Ru4Pt3 in R-3m
functional: derived from VASP (r2SCAN) and from the RPA on formation and cohesion (on r2SCAN's orbitals)
ΔE$_f$(RPA) − ΔE$_f$(DFT): -0.02 eV/atom

Zr$_2$Mo$_2$C$_3$ in C2/m
functional: derived from our DFT code (r2SCAN) and from the RPA on formation and cohesion (on r2SCAN's orbitals)
ΔE$_f$(RPA) − ΔE$_f$(DFT): -0.006 eV/atom

Ba$_2$InGaO$_5$ in Imma
functional: derived from our DFT code (r2SCAN) and from the RPA on formation and cohesion (on r2SCAN's orbitals)
ΔE$_f$(RPA) − ΔE$_f$(DFT): -0.047 eV/atom

Ti$_3$ZnO in Pm$\bar{3}$m
functional: derived from our DFT code (r2SCAN) and from the RPA on formation and cohesion (on r2SCAN's orbitals)
ΔE$_f$(RPA) − ΔE$_f$(DFT): 0.078 eV/atom

δ-titanium nitride
functional: derived from VASP (r2SCAN) and from the RPA on formation and cohesion (on r2SCAN's orbitals)
ΔE$_f$(RPA) − ΔE$_f$(DFT): 0.191 eV/atom

wolframite-type gallium tantalate
functional: derived from our DFT code (r2SCAN) and from the RPA on formation and cohesion (on r2SCAN's orbitals)
ΔE$_f$(RPA) − ΔE$_f$(DFT): 0.017 eV/atom

Mg$_4$In$_2$Ga$_5$ in P2/m
functional: derived from VASP (r2SCAN) and from the RPA on formation and cohesion (on r2SCAN's orbitals)
ΔE$_f$(RPA) − ΔE$_f$(DFT): 0.018 eV/atom

Nb$_2$TcOs in Fm$\bar{3}$m
functional: derived from VASP (r2SCAN) and from the RPA on formation and cohesion (on r2SCAN's orbitals)
ΔE$_f$(RPA) − ΔE$_f$(DFT): 0.043 eV/atom

half-Heusler LiAlGe
functional: derived from ABINIT (r2SCAN) and from the RPA on formation and cohesion (on r2SCAN's orbitals)
ΔE$_f$(RPA) − ΔE$_f$(DFT): -0.033 eV/atom

Sr$_4$Pd$_3$Ge in Pmm2
functional: derived from our DFT code (r2SCAN) and from the RPA on formation and cohesion (on r2SCAN's orbitals)
ΔE$_f$(RPA) − ΔE$_f$(DFT): 0.028 eV/atom

TlY$_4$S$_3$ in P6$_3$/mmc
functional: derived from our DFT code (r2SCAN) and from the RPA on formation and cohesion (on r2SCAN's orbitals)
ΔE$_f$(RPA) − ΔE$_f$(DFT): 0.021 eV/atom

SrCu3Ga2 in Cmmm
functional: derived from our DFT code (r2SCAN) and from the RPA on formation and cohesion (on r2SCAN's orbitals)
ΔE$_f$(RPA) − ΔE$_f$(DFT): -0.003 eV/atom